{"compound": "V7Ge", "space_group": "Pm-3", "method": "GGA-PBEsol", "remark": "without LO-TO splitting", "highest Γ-point phonon frequency [cm⁻¹]": 318}
{"compound": "Ag₈In₃Sn", "space_group": "R3m", "method": "r²SCAN", "volume [Å³/atom]": 20.1}
{"compound": "PbCdSnS3", "space_group": "P3m1", "method": "GGA-PBEsol", "remark": "doubtful", "conduction-band effective mass [m_0]": 0.26}
{"compound": "AsOF", "space_group": "P21", "system": "+1% biaxial strain in the (010) plane", "method": "rev-vdW-DF2", "conduction-band effective mass [m_0]": 1.23}
{"compound": "ordered IrNiCuAl₀.₅Ga₂.₅", "space_group": "I4mm", "system": "16 GPa", "method": "PET-OMAD-S (machine-learned potential)", "volume [Å³/atom]": 11.9}
{"compound": "MgC₂ (magnesium acetylide)", "space_group": "P4₂/mnm", "method": "evGW@r²SCAN", "theoretical band gap [eV]": 5.24}
{"compound": "PdSe (palladium(II) selenide)", "space_group": "P6₃/mmc", "method": "rVV10", "remark": "doubtful", "average electron speed at the Fermi level [10⁵ m/s]": 4.584}
{"compound": "Au₅PS₄Cl₂", "space_group": "Cm", "method": "r²SCAN+D4", "theoretical smallest direct gap [eV]": 1.746}
{"compound": "Ba₂PdNiSb₂", "space_group": "P6̄m2", "system": "biaxial ε∥ = +1.2%, (0001) plane", "method": "HISS", "remark": "doubtful: the cells may be in different spin or electronic states, so their differences needn't come from the stated change", "net magnetization [μB per atom]": 0.19}
{"compound": "SiS₂ (silicon disulfide)", "space_group": "Pa3̄", "lab value": "SiS2 (Ibam): formation enthalpy -250.6 kJ/mol (298 K)", "method": "HSE06+D3(BJ)", "remark": "doubtful: it includes the strain energy of another functional's geometry", "heat of formation [eV per atom]": -0.38}
{"compound": "MnVCo₃Ni₃", "space_group": "Amm2", "method": "PET-OMat-S (machine-learned potential)", "K0 [GPa]": 172}
{"compound": "FeMgIn₃", "space_group": "Pm3̄m", "method": "GW (G0W0 from PBEsol)", "remark": "not the ground state; doubtful", "density of states within about 0.2 eV of the Fermi energy [states/eV per atom]": 1.345}
{"compound": "CuMoFe₂Pt₄", "space_group": "P4/mmm", "system": "under biaxial strain of +1.5% in the (001) plane, other dimensions fixed", "method": "vdW-DF-cx", "net magnetization [μB per atom]": 0.85}
{"compound": "MgAgGaTe3", "space_group": "Cm", "method": "r²SCAN", "theoretical smallest direct gap [eV]": 0.598}
{"compound": "ordered LiVSe₀.₅Te₁.₅", "space_group": "P3m1", "system": "4 GPa", "method": "r²SCAN50", "theoretical band gap [eV]": 2.67}
{"compound": "TaMn₂In", "space_group": "P4/mmm", "method": "HSE", "remark": "doubtful: it includes the strain energy of another functional's geometry", "heat of formation [eV per atom]": 0.25}